First-principles data

1. amorphous In2O3, O atom (bonded to 4 In; 3.29 Å from the defect) at an O vacancy with one H 2.8 Å away (charge -1; as H on metal; the missing O was bonded to 4 In; the metals nearest to the vacant site are In at 1.8 Å, In at 2.1 Å, In at 2.1 Å, In at 2.6 Å and In at 3.7 Å): DFT (r2SCAN) (remark: not checked against measurements; a learned potential made the glass; it may ionize in a larger cell; metals trap two of the electrons, and in HSE06 such forms are almost never as stable as charge +1; without the cell's charged background, about 0.2 eV higher per unit of positive charge; with the core hole its sign may differ) initial-state O 1s binding-energy shift (relative to its element's mean in the defect-free film) 0.32 eV, initial-state O 1s binding-energy shift (relative to the same atom without the defect) 0.09 eV
2. hexagonal La2O3(0001) hydroxylated to 10.0 OH groups/nm², O atom (in C3H8AlO2; bonded to C and Al; accepting 2 H bonds from O) of the adsorbed product of the step O-AlMe(OiPr)* + H2O → O-Al(OH)(OiPr)* + CH4 (earlier: AlMe2(OiPr) monomer binds at O-H and loses Me as CH4), surface concentration Γ = 0.83 nm⁻²: HSE06 ΔSCF on r2SCAN+rVV10 geometries (remark: its lab check passed, but had no case like this; one of several forms of this termination; the surface is metastable, as it has a lower form; the product may have lower forms; a little less sure, as it converged slowly) core-level O 1s binding energy (from the vacuum level of the adsorbate-free surface, calibrated to one measured line) 535.14 eV
3. the reaction CH3OH* → CH3O* + H* on Ru(0001) precovered with 1.3 dmpd per nm², 1.59 nm² cell, dmpd: 2,4-dimethylpentadienyl: harmonic transition-state theory on optB88-vdW//rev-vdW-DF2 (remark: the same calculation in rev-vdW-DF2 missed its lab check on clean surfaces' barriers; any barrier to entering the layer is left out) log10 of the reaction probability per collision from the gas (300 °C, if the layer doesn't block it) -1.0
4. gaseous TaO, name: tantalum monoxide: binary-encounter-Bethe (BEB) theory on G0W0 levels//ωB97X-D3(BJ) (remark: not checked against measurements) total electron-impact ionization cross section at 50 eV 7.42 Å², total electron-impact ionization cross section at 70 eV 7.51 Å², total electron-impact ionization cross section at 100 eV 7.13 Å², total electron-impact ionization cross section at 200 eV 5.59 Å², total electron-impact ionization cross section at 500 eV 3.29 Å², total electron-impact ionization cross section at 1000 eV 2.00 Å²
5. TiSi (No. 62), W impurity, rich limits from the elemental reference phases or the onset of spontaneous vacancy formation, neglecting secondary compound phases: RPBE on r2SCAN geometries (remark: not checked against measurements; this route is in doubt) equilibrium activation energy of diffusion as an interstitial, from its most stable site (Ti-rich) 5.23 eV, equilibrium activation energy of diffusion as an interstitial, from its most stable site (Si-rich) 6.71 eV
6. complex formation step C6H15NO3 + [Ga(H2O)6]³⁺ ⇌ [Ga(C6H15NO3)(H2O)5]³⁺ + H2O in aqueous medium, ligand, in any protonation state: triethanolamine: r2SCAN-D4/SMD//B3LYP-D4 with 12 explicit outer waters (remark: the same calculation in ωB97M-V/SMD missed its lab check; the method's mean absolute error on like measurements is 2.9 log units) log10 of the binding constant at 25 °C 6.7
7. reaction TiCpCl3* + H* → TiCpCl2* + HCl* on Si-terminated C54-TiSi2(111) precovered with 13.9 H per nm², surface cell area 1.36 nm²: RPBE//rev-vdW-DF2 (remark: the surface itself rearranges; may include a further rebuilding of the surface) activation barrier from the separately adsorbed reactants 1.51 eV
8. amorphous GaZnO_x (Ga/Zn = 1/1), Ga atom (with a share of the trapped electrons; neighbours O at 1.87, 1.89 and 1.96 Å; nearest metal Zn at 2.37 Å; 2.72 Å from the defect) at an O vacancy holding one H (charge -1; as H on metal; the missing O was bonded to 1 Ga and 2 Zn; nearest metals Zn at 1.5 Å, Zn at 2.1 Å, Ga at 2.7 Å, Ga at 2.9 Å and Ga at 3.4 Å): DFT (r2SCAN) (remark: a learned potential made the glass; metals trap two of the electrons) gain of s electrons in the atom's sphere (relative to the same atom without the defect) 0.13
9. polar orthorhombic (Pca21) HfO2 with Sc on 12.5% of the cation sites and compensating vacancies on 3.12% of the O sites, (111) film at 0% biaxial strain, one quasi-random Hf28Sc4O62 cell, uniform polarization reversal with oxygen crossing the cation planes, through Pbcm: HSE06 on r2SCAN+rVV10 geometries calculated band gap (at the transition state) 5.17 eV
10. fluorinated alpha-Al2O3(0001), 15.3 F/nm², ligand transfer F* + Si(CH3)3(OCH3) → OCH3* + SiF(CH3)3, which hands OCH3 to a top Al atom (originally bonded to 3 O and 3 F), 1.37 nm² surface cell: RPBE//r2SCAN+rVV10 (remark: r2SCAN+rVV10 missed its lab check on barriers; a surface atom is also pulled from its site; the product has a lower form) overall barrier (largest rise from any state to a later one, desorption included) 2.27 eV
11. shorted metal-ferroelectric-metal structure of Pca2_1 Hf0.5Zr0.5O2(001) with Mo(110) as top and bottom electrodes, 8 cation planes thick, ordered alloy, bcc Mo strained to fit the film, abrupt single-domain model, polarization counted from cubic fluorite, with W in place of the metal of the electrode's first plane at its top interface, polarized toward the top interface, planes counted from the interface that the polarization points away from: r2SCAN+rVV10 (remark: not checked against measurements) density of states at the Fermi level in cation plane 7 0.0087 per eV per cation, density of states at the Fermi level in cation plane 8 0.20 per eV per cation
12. GaSb (No. 216), PKA on the Sb sublattice, E_PKA = 13.1 eV, one run, T = 0 K, 144 atoms, CN = 4 (Ga), initial velocity along [1 0.08 0.09], 55° off the PKA→bonded neighbor vector, impact parameter b = 1.6 Å to Ga 4.8 Å ahead: r2SCAN molecular dynamics time of the highest potential energy 206.1 fs, distance of the struck atom from its site (at the highest potential energy) 3.74 Å, closest Ga-Ga approach in the cell 2.19 Å, closest Ga-Sb approach in the cell 2.28 Å, closest Sb-Sb approach in the cell 2.54 Å
13. second transition state in the aqueous cleavage of the Si-N bond of Si(OH)2F-NHSiH3 (a cluster model of silicon nitride) by F⁻ with NH4⁺, 3 further explicit waters, etchant at 1 mol/L, its parts already together, associative path; at this point: H transfer: ωB97M-V/SMD//B3LYP-D4 Si-N Wiberg bond order (bond to the leaving group) 0.56, intrinsic atomic orbital charge on the central Si 1.93 e, intrinsic atomic orbital charge on the leaving N -1.04 e
14. antiparallel bilayer ZnCl2 (CdI2 structure) in AbC AcB stacking, anion positions in capital letters, lowest atomic plane first: optB86b-vdW (remark: not checked against measurements) interlayer spacing between the facing atomic planes 3.083 Å, electrostatic potential step (vacuum above minus below) 1.6 mV, interlayer shear mode of rigid layers 17.1 cm-1, interlayer breathing mode of rigid layers 36.7 cm-1, mean electrostatic potential at the upper layer's atoms minus the lower's 1.6 mV
15. β-Si3N4(0001) (NH2: 6.0 nm⁻², NH: 6.0 nm⁻²), those unreacted N-H bonds that were held in place (22 per cell) around the step N-H* + SiMe2(NMe2)2 → N-SiMe2(NMe2)* + HNMe2, cell area 1.5 nm²: finite-field PBEsol (remark: not checked against measurements; each bond is taken as a local mode) summed infrared intensity of their stretches (before the step, field normal to the surface) 222 km/mol
16. gaseous ZrCl4(OMe2), name: tetrachloro(dimethyl ether)zirconium: binary-encounter-Bethe (BEB) theory on G0W0 levels//ωB97X-D3(BJ) (remark: not checked against measurements) total electron-impact ionization cross section at 12 eV 0.259 Å², total electron-impact ionization cross section at 15 eV 3.44 Å², total electron-impact ionization cross section at 20 eV 9.45 Å², total electron-impact ionization cross section at 30 eV 17.7 Å², total electron-impact ionization cross section at 50 eV 24.3 Å², total electron-impact ionization cross section at 70 eV 25.5 Å²
17. O vacancy in amorphous In–Zn–O with a cation ratio In:Zn of 1:1: DFT (r2SCAN) (remark: a learned potential made the glass; not checked against measurements; the RPA puts such levels lower in energy; some of its traps are shallow in r2SCAN, and may ionise in a larger cell) standard deviation over samples of the transition level (+2/0, between each charge's most stable site) 0.14 eV
18. Rh(acac)(cod) adsorbed on Rh(211) precovered with 4.5 Si per nm², 1.78 nm² cell, acac: acetylacetonate, cod: 1,5-cyclooctadiene: optB88-vdW//rev-vdW-DF2 (remark: the same calculation in rev-vdW-DF2 missed its lab check on clean surfaces; the clean surface was searched harder than the layer; it binds differently on the clean surface) change in adsorption energy from the clean surface (positive if weaker) 0.26 eV
19. gaseous CoCp(NCMe), name: (acetonitrile)(cyclopentadienyl)cobalt: r2SCAN-D4//ωB97X-D3(BJ) (remark: not checked against measurements; a ground state's spin is unsure) vertical ionization energy 6.94 eV, adiabatic ionization energy (the cation is rearranged) 6.13 eV, vertical electron affinity 0.27 eV
20. alpha-quartz SiO2, complex formed by a Sn-for-Si substitution and an As-for-Si substitution, charge 0, spin 1/2, about C1 symmetry, nucleus: O with 1 Si at 1.63 Å and 1 As at 1.75 Å, 1.75 Å from the atom with the most spin: hybrid DFT (HSE06) (remark: this charge is never the stable one) isotropic ¹⁷O hyperfine coupling a -37.8 MHz, axial ¹⁷O hyperfine coupling b (A∥ = a + 2b) -9.69 MHz, quadrupole coupling eQVzz/h of ¹⁷O -7.46 MHz, field-gradient asymmetry η 0.33, net spin on the atom (in its Voronoi cell) 0.053 electrons, net s spin on the atom (in its PAW sphere) 0.004 electrons
21. ZrSi2 (Cmcm), P migration by the interstitial mechanism, at rest P takes a site of Si and pushes that atom out: DFT (r2SCAN) (remark: not checked against measurements; a lower path may have been missed) migration barrier for diffusion along [100] (without zero-point energy) 1.07 eV, migration barrier for diffusion along [100] (with zero-point energy) 1.06 eV
22. a single Nb adatom on Ir(111): transition-state theory on PBEsol with r2SCAN+rVV10's prefactor (remark: the same calculation in r2SCAN+rVV10 missed its lab check on barriers) rate per path of hopping in the easiest direction (25 °C) 6400 s⁻¹, rate per path of hopping in the easiest direction (100 °C) 360000 s⁻¹, rate per path of hopping in the easiest direction (250 °C) 3.5e+07 s⁻¹, rate per path of hopping in the easiest direction (400 °C) 4.4e+08 s⁻¹
23. a parallel bilayer of GaSe-type GaTe in AbbA BccB stacking, sites lettered from the bottom, anions in capitals: HSE06-D3(BJ) on r2SCAN+rVV10 geometries (remark: not checked against measurements) electrostatic potential step (vacuum above minus below) -37.4 mV
24. Ta4N5 (No. 87), one B atom captured by the N monovacancy, lowest-energy N site, B with 5 Ta neighbours, incl. vacancy formation energy, B from B2H6 with H2 as by-product, μ(N) from elemental N: RPBE on rescaled r2SCAN geometries (remark: not checked against measurements) solution energy (without zero-point energy) 1.71 eV, solution energy (with zero-point energy from r2SCAN) 1.42 eV
25. clean a-InGaZnO4, band of the symmetric Zn-O stretch of O bonded to Al and three Zn (mixed with the motion of the slab's own bonds; one mode per cell) at the reacting site before the step AlMe2* → AlMe* + Me* (earlier: AlMe3 monomer dissociates at its bond to Me), cell area 1.2 nm²: r2SCAN+rVV10 (remark: one small patch, and a learned potential made the glass; less sure, as it couples to atoms that were held) share of the named motion in the band 52 %
26. Ru3 on θ-TaN(0001) terminated by a full NH layer in place of the next N: DFT (PBEsol) (remark: an idealized termination; the same calculation in r2SCAN+rVV10 missed its lab check; reactions weren't searched for, so a lower one may exist) energy of a form that breaks surface bonds, relative to the lowest intact form -2.97 eV
27. amorphous GaZnO_x (Ga/Zn = 2/1), Ga atom (neighbours O at 1.82, 1.84, 1.84 and 1.90 Å; nearest metal Zn at 3.05 Å), quenched sample no. 3, free of defects: DFT (r2SCAN) (remark: not checked against measurements; a learned potential made the glass) initial-state Ga 1s binding-energy shift (relative to its element's mean in the defect-free film) 0.03 eV
28. 4H-SiC, complex formed by a F interstitial and a Sc-for-Si substitution, 4H polytype, charge -1, spin 1/2, on the quasi-cubic site of Si, about C1 symmetry, nucleus: F with 3 Si at 1.88 to 2.14 Å and 1 Sc at 2.11 Å, part of the defect, 2.21 Å from the atom with the most spin: r2SCAN on HSE06 geometries (remark: this charge is never the stable one) net spin on the atom (in its Voronoi cell) 0.022 electrons
29. single Co adatom on one layer of pseudomorphic Ru on Mo(110): r2SCAN+rVV10 (remark: probably depends on the cell's size; the added element's arrangement is assumed) distance to the nearest Ru atom (at the easiest hop's saddle) 2.30 Å, height above the clean surface's outermost atom (at the easiest hop's saddle) 1.06 Å, Bader charge (at the easiest hop's saddle) 0.12 e, magnitude of its Hirshfeld spin moment (at the easiest hop's saddle) 1.98 μB
30. SF6 adsorbed on hydroxylated wurtzite ZnO(0001) with 5.6 bridging OH per nm², molecularly adsorbed at 0.92 per nm²: rev-vdW-DF2//r2SCAN+rVV10 (remark: not checked against measurements; the slab has an unscreened polarization field) adsorption energy (negative if bound) -0.21 eV
31. bare Si(100)-p(2×2) surface with asymmetric dimers, one impact of a neutral 25 eV Ar atom, 75° off-normal incidence, trajectory 1.56 Å from an outermost Si and 1.55 Å from Si 0.7 Å beneath the top, 0 K substrate, depths referenced to the uppermost host atom, positive downward, negative above it: r2SCAN molecular dynamics (remark: one trajectory, not a mean) kinetic energy of the slab (at 36.7 fs) 0.01 eV, kinetic energy of the slab (at 42.7 fs) 0.05 eV, kinetic energy of the slab (at 52.7 fs) 0.95 eV, kinetic energy of the slab (at 74.8 fs) 3.41 eV, kinetic energy of the slab (at 108.2 fs) 1.99 eV, kinetic energy of the slab (at 141.3 fs) 2.50 eV
32. interstitial O near the interface of amorphous HfO2 on amorphous In3GaZn2O8, 4.3 Å into the amorphous In3GaZn2O8 from interface 2, bonded to 2 In + 2 Zn at charge +2, bonded to 3 In + 1 Zn at charge -2: TASK (remark: one site in one model; shallow levels aren't counted; includes a wider rearrangement of the stack; the defect moves or rebonds away from this site; its depth differs with its charge) stable charge with the Fermi level at the VBM of amorphous In3GaZn2O8 2 e, stable charge with the Fermi level at the CBM of amorphous In3GaZn2O8 -2 e